DFT results

- monoclinic ZrO2, C(O), O site, CN = 4 (Zr), d_avg = 2.21 Å, M = 1 μB (q = +1), 0 μB (q = 0), metastable at q = +1: DD-r2SCAN (remark: one charge is never the lowest (negative U); the host also self-traps holes; such values missed their lab check) vertical emission energy if radiative (hole capture at charge 0) 2.09 eV, vertical photoionization energy (hole release from charge +1) 4.49 eV
- 4H-SiC, B(C)-Mg(Si) pair, C k site and Si k site, total magnetization 0 μB at defect charge -1 and 1 μB at -2, relaxed to a metastable local minimum at charge -1: HISS (remark: such values missed their lab check) vertical emission energy if radiative (electron capture at charge -1) 1.09 eV, vertical photoionization energy (electron release from charge -2) 2.07 eV, vertical emission energy if radiative (hole capture at charge -2) 1.61 eV, vertical photoionization energy (hole release from charge -1) 2.59 eV
- m-HfO2, N(O)-V(O) pair, 4-fold Hf-coordinated O site (mean distance 2.20 Å) and 3-fold Hf-coordinated O site (mean distance 2.08 Å), total magnetic moment 1 μB for q = +2 and 0 μB for q = +1, metastable configuration for q = +2: DD-r2SCAN (remark: one charge is never the lowest (negative U); such values missed their lab check) vertical emission energy if radiative (electron capture at charge +2) 3.91 eV, vertical photoionization energy (electron release from charge +1) 6.45 eV
- α-Al2O3 in R-3c, La(Al), spin state with total moment 2 μB for defect charge +2 and 1 μB for defect charge +1: HISS (remark: such values missed their lab check) vertical emission energy if radiative (electron capture at charge +2) 6.67 eV, vertical photoionization energy (hole release from charge +2) 2.77 eV